Simulation summary

Hf8C3N4 (C2/m, No. 12) by rMS-RPBEl -> density of states N(E) averaged over approximately EF ± 0.4 eV 0.236 states/eV per atom
B2 rhodium aluminide, Zn-for-Rh substitution, 1 in every 32 substituted by r2SCAN+rVV10+SOC -> density of states N(E) averaged over approximately EF ± 0.4 eV 0.313 states/eV per atom
TaRu3 (P6_3/mmc, No. 194), neutral Ta vacancy defect, supercell size: 24 atoms by TM -> density of states N(E) averaged over approximately EF ± 0.4 eV 1.133 states/eV per atom
TaW3S7Te (P3m1, No. 156) by r2SCAN+SOC -> density of states N(E) averaged over approximately EF ± 0.4 eV 0.198 states/eV per atom
Y5PtS4 (I4/mmm, No. 139) by DFT (r2SCAN) -> density of states N(E) averaged over approximately EF ± 0.4 eV 0.496 states/eV per atom
Mg2ZrFeRh4 (P4/mmm, No. 123) by DFT (r2SCAN) -> density of states N(E) averaged over approximately EF ± 0.4 eV 0.259 states/eV per atom, spin polarization ratio near the Fermi energy 3.21 %, maximum local spin moment 3.427 μB
MgZr6Bi2 (P31m, No. 157), neutral Bi vacancy defect, supercell size: 27 atoms by hybrid DFT (HSE06) -> density of states N(E) averaged over approximately EF ± 0.4 eV 0.682 states/eV per atom
monoclinic tungsten diphosphide, neutral Cu interstitial, supercell size: 36 atoms by r2SCAN+SOC (remark: doubtful: the average over energy may be far from the value at the Fermi level itself, and can even change the other way) -> density of states N(E) averaged over approximately EF ± 0.4 eV 0.270 states/eV per atom
Fe4GaAl5 (P4/mmm, No. 123), Zn-for-Ga substitution, 1 in every 4 substituted by DFT (PBEsol) -> density of states N(E) averaged over approximately EF ± 0.4 eV 0.853 states/eV per atom, spin polarization ratio near the Fermi energy -35.25 %, maximum local spin moment 0.840 μB
Mg4La2IrRh (Amm2, No. 38), Ca-for-Mg substitution (next to 2 Ir, 5 La, 4 Mg and 1 Rh), 1 in every 12 substituted by HISS -> density of states N(E) averaged over approximately EF ± 0.4 eV 0.500 states/eV per atom
ZnPb3S4 (Pm-3m, No. 221) by DFT (r2SCAN) -> density of states N(E) averaged over approximately EF ± 0.4 eV 0.146 states/eV per atom
Sc4STe5 (P-1, No. 2), Se-for-Te substitution (site 1 of 3), 1 in every 15 substituted by hybrid DFT (HSE06) -> density of states N(E) averaged over approximately EF ± 0.4 eV 0.119 states/eV per atom